First-principles data

formula	space group	system	theory	electron band mass [m₀]
ZrSnSSe3	No. 156	biaxial ε∥ = -2.4%, (0001) plane	DFT (PBEsol)	0.39
Rb2ZnSeSO6	No. 166	-	r2SCAN meta-GGA	0.60